formula	system	method	remark	O 1s XPS binding energy shift (initial-state approximation) referenced to the mean of all O sites in the defect-free film [eV]	initial-state chemical shift of the O 1s XPS binding energy from the same atom's defect-free value [eV]
low-density amorphous InGaZnO$_4$ (4.75 g/cm³)	O atom (bonded to 1 In, 1 Ga and 2 Zn; 2.98 Å from the defect) at an O vacancy holding one H (charge -1; as H on metal; the missing O was bonded to 2 In and 1 Zn; nearest metals In at 1.4 Å, In at 2.4 Å, Zn at 2.6 Å, Ga at 3.1 Å and In at 3.7 Å)	r2SCAN meta-GGA	not checked against measurements; a learned potential made the glass; metals trap two of the electrons, and in HSE06 such forms are almost never as stable as charge +1; without the cell's charged background, about 0.2 eV higher per unit of positive charge; with the core hole its sign may differ	0.25	-0.44